r2SCAN molecular dynamics predicts that the recoil ejection of SiH3 from the surface of Si(111), with one H on each top Si atom, then modified (added H: 6.9 per nm²) (kick along the outward normal to the group SiH3 as a whole, which has 1 Si-Si bond to the surface and whose Si lies 0.68 Å below the highest atom, 1.15 nm² cell at 0 K, one trajectory after a recoil of 3.853 eV) has a rise of the SiH3 (at 12.41 fs) of 0.58 Å, a rise of the SiH3 (at 24.79 fs) of 1.07 Å, a rise of the SiH3 (at 40.15 fs) of 1.55 Å, a rise of the SiH3 (at 59.95 fs) of 2.01 Å and a rise of the SiH3 (at 88.55 fs) of 2.50 Å.